PtSe2Br2, neutral vacant bromine site (VBr) in a sheet, 20-atom supercell
functional: HISS
calculated largest energy gap near the Fermi level: 1.149 eV
calculated energy of the lowest unoccupied state relative to the highest occupied state: 1.149 eV
cell spin magnetic moment: 1 μB
largest on-site spin moment: 0.398 μB

AlCu4Co3 (P3m1)
functional: DFT (PBEsol)
lattice parameter a: 2.535 Å
c: 16.40 Å

MoYN3 (P21/m), (110) slab, 11.9 Å thin film
functional: DFT (PBEsol)
CBM depth below vacuum: 4.18 eV

CrTi2Zr2N5 (R3m), neutral titanium-on-zirconium antisite defect (TiZr) (site 2 of 2), 40-atom supercell
functional: PBEsol+DMFT
maximum PM-phase persistent d-shell moment: 2.461 μB
largest instantaneous d-shell magnetic moment: 2.790 μB

platinum(II) sulfide (P42/m), silver replacing platinum (AgPt) (site 2 of 3), substitution level 1/16
functional: r2SCAN+rVV10
substitutional energy: 1.05 eV

ZrSc2YSb2 (I4mm), (100) slab, 4.2 Å thin film
functional: DFT (r2SCAN)
avg. NN distance rNN: 2.974 Å
film thickness measured between the outermost atomic centers: 2.899 Å
shortest nearest-neighbor distance: 2.947 Å

ordered Ga0.6Al0.4As (I-4m2)
functional: hybrid DFT (HSE06)
calculated min. direct gap: 1.829 eV
experiment: Ga0.6Al0.4As (alloy, F-43m): band gap 1.92 eV (film, 296 K, band-edge photoluminescence peak energy, composition by AES)

FeCuO (P4/nmm), sheet, 2 layers
functional: MVS
remark: not the ground state
density of states within about 0.2 eV of the Fermi energy: 0.656 states/eV per atom
spin polarisation of the electronic states near the Fermi level: -74.92 %
largest on-site spin moment: 3.691 μB

Pb3SSe2 (P21/m), (100) slab, 14.8 Å thin film
functional: DFT (r2SCAN)
calculated min. direct gap: 1.008 eV

WMo3Ru4 (P-6m2)
functional: DFT (PBEsol)
frequency of the lowest Γ-point optical mode (negative values denote imaginary frequencies): 54.12 cm⁻¹

BiTl2ScS4 (P2/m), neutral vacant thallium site (VTl) (site 1 of 2), 32-atom cell, chemical potentials of the pure elements
functional: optB88-vdW
remark: doubtful: it includes the strain energy of another functional's geometry
E_form: 1.42 eV

Zn8Ir4La (C2/m), indium replacing zinc (InZn) (next to 4 Ir and 6 Zn), substitution level 1/16
functional: DFT (r2SCAN)
substitutional energy: 0.39 eV

Pb2CaTe3 (Immm), (010) slab, 9.6 Å thin film
functional: hybrid DFT (HSE06)
ionisation energy: 4.80 eV

ordered Sn0.25Ge0.75Se2 (C2), phosphorus replacing selenium (PSe) (site 4 of 4), substitution level 1/24
functional: hybrid DFT (HSE06)
calculated energy of the lowest unoccupied state relative to the highest occupied state: 1.427 eV
cell spin magnetic moment: 1 μB
largest on-site spin moment: 0.476 μB

InZnPS (R3m), (11-20) slab, 8.0 Å thin film
functional: HISS
calculated electronic band gap: 2.95 eV

Zr4GeC2As, (11-20) slab, thickness ~8 Å, Ti replacing the outermost Zr atoms
functional: DFT (PBEsol)
magnetization M: 0.07 μ_B/atom